formula	symmetry	theory	lattice constant a [Å]	lattice constant c [Å]	density [g/cm³]	mean distance to the nearest neighbour [Å]	shortest distance from Al to its first shell of neighbours [Å]	longest distance from Al to its first shell of neighbours [Å]
Al4Zr2C5	#166	DFT (r2SCAN)	3.341	41.00	4.405	2.090	1.936	2.158